Computed values

When Mg4Rh5Ge [No. 123] is calculated with r²SCAN, the density of states within about 0.2 eV of the Fermi level is 0.380 states/eV per atom.
We ran HSE on Cu2Al2Se3Te [C2] and found that its lattice constant a is 12.59 Å, its lattice constant b is 5.738 Å, its lattice constant c is 5.759 Å and its β of the conventional cell is 116.4 °.
We ran TASK on Pb2SnSTe2 [No. 164] and found that its theoretical widest gap near the Fermi level is 0.977 eV and its theoretical gap between filled and empty levels is 0.977 eV.
We ran MACE-MPA-0 (machine-learned potential) on Cs3KRb2S6 [No. 44] and found that its transverse speed of sound in a polycrystal is 1.399 km/s and its elastic Debye temperature is 136.1 K.
We ran GGA-PBEsol on Sb substituting for Cr in L12 CrPt3 [Pm-3m] (1 in 8) (remark: doubtful) and found that its substitution energy is 0.5 eV.
When Cs4Mg2Pb2As3P [No. 42] is calculated with PET-MAD-S 1.6 (machine-learned potential), the volume is 34 Å³ per atom.
When Ca2LaInSe2S2 [No. 10] is calculated with MS1 (remark: doubtful: the gap is so narrow that the bands may be inverted), the mean electron effective mass is 0.60 electron masses.
When Sn substituting for In in Ag5In [R3m] (1 in 4) is calculated with r²SCAN, the lattice constant a is 3.003 Å, the lattice constant c is 42.55 Å, the mean distance from the doped site to its 12 nearest neighbours is 3.022 Å and the change in volume per atom is 0.725 %.